At the DFT-HSE06 level, K4ThS4 [C2/m] shows a bulk modulus K of 22 GPa. At the DFT-HSE06 level, MgCdSe2 [P-3m1] shows a mean atomic volume of 22 Å^3/atom. According to DFT-PBEsol, Y3Ni4Si4 [Immm] has an electronic density of states near the Fermi level (within about 0.4 eV) of 0.601 states/eV per atom, a Hill-averaged shear modulus GH of 86.22 GPa, a Hill-averaged Young's modulus of 213.2 GPa, a Poisson's ratio νH in the Hill approximation of 0.236, a polycrystalline longitudinal sound velocity of 6.465 km s⁻¹ and a polycrystalline transverse sound velocity of 3.800 km s⁻¹. At the r2SCAN+D3(BJ) level, Hf5S6Te4 [P3m1] shows an electronic density of states near the Fermi level (within about 0.4 eV) of 0.207 states/eV per atom.